{"compound": "monoclinic Na4SiCN4", "space_group": "C2/m, no. 12", "method": "PBEsol", "remark": "doubtful", "relative permittivity ε_r (electronic contribution, averaged over directions)": 3.458, "orientationally averaged refractive index in the long-wavelength limit": 1.859}
{"compound": "hexagonal TiBaAs2", "space_group": "P6_3/mmc, no. 194", "system": "on the lattice of BaHfAs2", "method": "r²SCAN", "remark": "without LO-TO splitting", "highest phonon wavenumber at q = 0 (without LO–TO splitting) [cm-1]": 235}
{"compound": "tetragonal Ga2NiRhLa", "space_group": "I-4m2, no. 119", "method": "PBEsol", "basal-plane resistivity scaling figure of merit (ρ_0λ) [10⁻¹⁶ Ω m²]": 17.14, "product of resistivity and electron mean free path along the c direction [10⁻¹⁶ Ω m²]": 7.844, "Hill-averaged Poisson ratio": 0.333, "longitudinal sound velocity v_l (polycrystalline) [km/s]": 4.483, "transverse wave speed c_T in a polycrystalline solid [km/s]": 2.245, "elastic Debye temperature θ_D [K]": 287.6}
{"compound": "tetragonal CoMoTiHf", "space_group": "P4mm, no. 99", "method": "r2SCAN+rVV10", "formation enthalpy [eV per atom]": -0.2}
{"compound": "Nb6VAl", "space_group": "Pm-3", "method": "PBEsol", "D(E) averaged from about 0.2 eV below to about 0.2 eV above E_F [states/eV per atom]": 1.039, "shear modulus (VRH average) [GPa]": 70.42, "Young's modulus (Voigt–Reuss–Hill average) [GPa]": 186.8, "c11 [GPa]": 291.6, "c12 [GPa]": 123.7, "c44 [GPa]": 62.62}
{"compound": "orthorhombic Au5Ti", "space_group": "Cmmm, no. 65", "system": "at 10 GPa", "method": "LDA", "total magnetic moment per atom [μ_B/atom]": 0.1}
{"compound": "Ba2CuO2F", "space_group": "R-3m", "system": "-1% biaxial strain in the (0001) plane", "method": "vdW-DF-cx", "average volume per atom [Å3/atom]": 21}
{"compound": "tetragonal Al2ScN3", "space_group": "I-4m2, no. 119", "system": "at 2.5 GPa", "method": "WC", "average volume per atom [Å3/atom]": 12}
{"compound": "KIF2", "space_group": "P63/mmc", "system": "+3% biaxial strain in the (10-10) plane", "method": "HSEsol", "remark": "without LO-TO splitting", "highest phonon wavenumber at q = 0 (without LO–TO splitting) [cm-1]": 480}
{"compound": "orthorhombic HgCd2STe2", "space_group": "Imm2, no. 44", "method": "LAK", "harmonic mean of the directional hole effective masses [m₀]": 0.175}
{"compound": "cubic La4As", "space_group": "Pm-3m, no. 221", "method": "PBEsol", "D(E) averaged from about 0.2 eV below to about 0.2 eV above E_F [states/eV per atom]": 1.878, "shear modulus (VRH average) [GPa]": 14.00, "Young's modulus (Voigt–Reuss–Hill average) [GPa]": 37.79, "c11 [GPa]": 95.69, "c12 [GPa]": 15.04, "c44 [GPa]": 5.58}
{"compound": "rhombohedral Al2PSb", "space_group": "R3m, no. 160", "system": "on the lattice of Ga2PSb", "method": "MACE-MPA-0+D3(BJ) (machine-learned potential)", "lowest optical phonon frequency at Γ (imaginary shown as negative) [cm-1]": 48.00}
{"compound": "monoclinic LiC2Se2", "space_group": "C2/m, no. 12", "method": "r²SCAN", "lowest optical phonon frequency at Γ (imaginary shown as negative) [cm-1]": 31.50}
{"compound": "tetragonal Ca2SeTe", "space_group": "P4/mmm, no. 123", "method": "r2SCANh", "calculated band gap [eV]": 2.7}
{"compound": "Hf2GeSiO8", "space_group": "Cmm2", "method": "MACE-MPA-0 (machine-learned potential)", "formation enthalpy [eV per atom]": -2.9}
{"compound": "orthorhombic CoFe2", "space_group": "Cmmm, no. 65", "method": "vdW-DF2", "formation enthalpy [eV per atom]": -0.1}